Calculated properties

Q: What does ωB97M-V//r²SCAN+rVV10 with a CCSD(T) cluster correction give for the etch step (*O)SiF3 + HF(g) + HF(g) → *OH + HF(g) + SiF4(g) (HF breaking the last Si-O back bond, with a second HF as the proton's relay; once the site has reacted with 1 HF) on amorphous SiO2 surface bearing 4.1 OH per square nanometre (at a site where one Si atom starts bonded to F at 1.56, F at 1.57, F at 1.57, O at 1.59 Å, 1.45 nm² cell) (remark: not checked against measurements; one patch of a glass that a learned potential made; one site of one small amorphous model; the surface is metastable, as it has a lower form)?
A: The co-adsorption energy of both molecules before reaction (negative if bound) is -1.11 eV, the reaction energy (from the separated reactants to the separated products) is -0.12 eV, the reaction energy (from the separated reactants to the adsorbed products, before desorption) is -0.96 eV and the desorption energy of both gaseous products is 0.84 eV.